Sr3BiFe2O9 (P-3m1, #164) was studied in r²SCAN+U, where its crystallographic density Dx equals 6.35 g/cc.
Ag2BAsS4 (Pmn21, #31) was studied in r2SCAN, where its crystallographic density Dx equals 4.55 g/cc.
Rb2CeCl8 (C2/m, #12) was studied in r²SCAN+rVV10, where its crystallographic density Dx equals 2.78 g/cc.
In3Ga2Sn3 (Immm, #71) was studied in r2SCAN, where its crystallographic density Dx equals 7.07 g/cc.
Within r2SCAN, PuRh2Si2 (I4/mmm, #139) is found to have a crystallographic density Dx of 10.1 g/cc.
Sr2Mg4InGe3 (P-4m2, #115) was studied in r2SCAN, where its crystallographic density Dx equals 4.13 g/cc.
Within r2SCAN, Ca2AgGa4Al3 (P-4m2, #115) is found to have a crystallographic density Dx of 4.53 g/cc.
Within r2SCAN, La2Fe3Ni (R-3m, #166) is found to have a crystallographic density Dx of 7.84 g/cc.
Within r2SCAN, Ba2AgGa4Ge3 (P-4m2, #115) is found to have a crystallographic density Dx of 6.35 g/cc.
Within r²SCAN+U, V9O17 (P1, #1) is found to have a crystallographic density Dx of 4.65 g/cc.
Within r2SCAN, PbZrF6 (Cmme, #67) is found to have a crystallographic density Dx of 6.07 g/cc. When it is measured, the density is 5.9 g/cm³.
Within r2SCAN, Ba3GeO4 (Pmn21) is found to have a crystallographic density Dx of 5.58 g/cc.